Calculated properties

With r²SCAN+rVV10, we obtain for SiCl2 adsorbate on the clean (111) surface of rhodium (coverage 1.01 per nm², intact) (remark: at best metastable, as a reacted form is lower in r2SCAN+rVV10) a length of the shortest adsorbate-to-surface Si-Rh bond of 2.26 Å, a length of the shortest adsorbate-to-surface Cl-Rh bond of 2.50 Å and a maximum adsorption-induced Si–Cl bond length change of 0.096 Å. Calculations on SiHCH3* on the Si-terminated RhSi(011) surface (MnP structure type, axes b < a < c) with rev-vdW-DF2 yield a d(Si_ads–Rh_surf), shortest of 2.38 Å, a r(C–H) within the adsorbate of 1.10 Å, a r(C–Si) within the adsorbate of 1.88 Å and a r(Si–H) within the adsorbate of 1.51 Å.